formula, symmetry, system, theory, result
CaCuO2, Cmcm, "selenium incorporated on the oxygen sublattice (SeO) (3-fold site), 1-in-16 replacement", DFT (r2SCAN), DOS within ~0.4 eV of EF 0.205 states/eV per atom
YZnGeN3, Cc, "indium incorporated on the germanium sublattice (InGe), 1-in-6 replacement", r²SCAN-L, total spin moment per cell 1 Bohr magnetons; largest local spin magnetic moment μ_spin 0.273 Bohr magnetons